Simulation summary

Ag1 La1 Sr1 Te3 in P2_1/m, monoclinic was studied in r²SCAN+rVV10, where its energy above the ground-state hull equals 26 meV per atom, its cohesion energy equals 4.28 eV atom⁻¹, its crystallographic density Dx equals 5.89 g/cc and its energy of formation including the spin-orbit interaction equals -1.468 eV atom⁻¹.
B1 O3 Y1 in Cmcm, orthorhombic was studied in r²SCAN shifted to the HSE06 gap, where its RI (long-wavelength limit) equals 1.73, its electronic dielectric constant equals 2.99, its real refractive index (589 nm) equals 1.75, its Δn(λ → ∞) equals 0.051, its birefringence at a wavelength of 589 nm equals 0.053 and its Abbe value equals 59.
Within r2SCAN, Y2NiAl7 in I41md is found to have an ε″ (interband, 3 eV) of 21 and an ε″ (interband, 5 eV) of 6.7.
Ca3 O7 Sn2 in Cmc2_1, orthorhombic was studied in r2SCAN, where its shear modulus G equals 71.0 GPa, its elastic modulus (E) equals 183 GPa, its Poisson coefficient equals 0.29, its crystallographic density Dx equals 4.99 g/cc, its inverse volume compressibility equals 147 GPa and its universal anisotropy index A^U equals 0.04.
Within r2SCAN, Mg1 Pt9 Sc2 in P4/mmm, tetragonal is found to have a principal EFG component Vzz at the Sc site of -0.06 ×10²¹ V/m², an EFG asymmetry parameter η at the Sc site of 0.00, a Sc quadrupolar coupling constant CQ (absolute value) of 0.321 MHz, a highest Sc NQR frequency of 0.069 MHz, a principal EFG component Vzz at the Mg site of 0.05 ×10²¹ V/m² and an EFG asymmetry parameter η at the Mg site of 0.00.
Within r2SCAN, Mo5 W3 in Im-3m, cubic is found to have a per-atom electron population of the occupied W(5d) states of 4.8, a centroid of the occupied W 5d PDOS (EF = 0) of -3.07 eV, a per-atom electron population of the occupied Mo(4d) states of 5.2 and a centroid of the occupied Mo 4d PDOS (EF = 0) of -3.02 eV.
Within r²SCAN+U+rVV10, Fe2AuCl6 in C2 is found to have a net magnetization of 0.050 T.
Within r2SCAN, Al7 Au2 Y3 in Cmmm, orthorhombic is found to have an ε″ (interband, 3 eV) of 14 and an ε″ (interband, 5 eV) of 8.4.
Within r²SCAN+rVV10, C11H16ClN5O2 in Cc, monoclinic is found to have an elastic modulus c46 of 2.3 GPa.
Be1 Fe1 Pt2 in P4/mmm, tetragonal was studied in r2SCAN, where its theoretical E_gap with SO coupling equals 0.00 eV.
Within r2SCAN, In1 La1 Pd1 Rh1 in P-6m2, hexagonal is found to have an elastic modulus c11 of 135 GPa, an elastic modulus c12 of 81.2 GPa, an elastic modulus c13 of 58.0 GPa, an elastic modulus c33 of 109 GPa and an elastic modulus c44 of 27.1 GPa.
Ga9 Rh3 Y2 in Cmcm, orthorhombic was studied in r2SCAN, where its average QTAIM atomic volume of Y equals 15.2 Å³, its average QTAIM atomic volume of Rh equals 19.7 Å³ and its average QTAIM atomic volume of Ga equals 15.6 Å³.